crystal  symmetry  method  result
Ho2Te5O13  P-1  r2SCAN+rVV10  minimum tellurium–oxygen bond distance d_min 1.86 angstrom; minimum holmium–oxygen bond distance d_min 2.19 angstrom
LaBiSe3  Pnma  r2SCAN+rVV10  minimum bismuth–selenium bond distance d_min 2.89 angstrom; minimum lanthanum–selenium bond distance d_min 3.02 angstrom
La2Cu15Zn2  R-3m  DFT (r2SCAN)  dNN(Cu–Cu) 2.47 angstrom; dNN(Zn–Zn) 2.51 angstrom; minimum lanthanum–copper bond distance d_min 3.07 angstrom
Y6Au2Se  P21/c  DFT (r2SCAN)  minimum yttrium–selenium bond distance d_min 2.80 angstrom; minimum yttrium–gold bond distance d_min 2.94 angstrom
Ca3Al11  Immm  DFT (r2SCAN)  dNN(Al–Al) 2.62 angstrom; minimum calcium–aluminum bond distance d_min 3.18 angstrom
C15H6F4INO  P21  r2SCAN+rVV10  minimum carbon–hydrogen bond distance d_min 1.08 angstrom; minimum carbon–nitrogen bond distance d_min 1.31 angstrom; minimum carbon–fluorine bond distance d_min 1.33 angstrom; minimum carbon–oxygen bond distance d_min 1.34 angstrom; dNN(C–C) 1.37 angstrom; minimum carbon–iodine bond distance d_min 2.10 angstrom
Ba3CeRe2N8  P-3m1  DFT (r2SCAN)  minimum rhenium–nitrogen bond distance d_min 1.75 angstrom; minimum cerium–nitrogen bond distance d_min 2.34 angstrom; minimum barium–nitrogen bond distance d_min 2.58 angstrom
CsErP4O12  P21/c  DFT (r2SCAN)  minimum phosphorus–oxygen bond distance d_min 1.48 angstrom; minimum erbium–oxygen bond distance d_min 2.27 angstrom; minimum cesium–oxygen bond distance d_min 3.07 angstrom